Computed values

VOF in R-3 was studied in revTPSS (remark: doubtful: it includes the strain energy of another functional's geometry), where its enthalpy of formation equals -2.4 eV/atom.
Within r²SCAN, tetragonal Hf₂MoSi₆ in I4/mmm is found to have an average volume per atom of 15 A^3/atom.
tetragonal NaBiF₂Br₂ in P4mm (+2% (001) biaxial strain) was studied in GGA-PBE (remark: doubtful), where its shortest Na–neighbor distance in the first coordination shell equals 2.519 Å and its longest Na–neighbour distance in the first coordination sphere equals 2.519 Å.
Within GGA-PBEsol, ilmenite NaSbO₃ (remark: doubtful: it includes the strain energy of another functional's geometry) is found to have an enthalpy of formation of -1.7 eV/atom.